cesium tetrafluoromanganate(II) (Cs₂MnF₄) in I4/mmm, no. 139, under 2 GPa / PBEsol / total magnetic moment per atom 0.71 μB per atom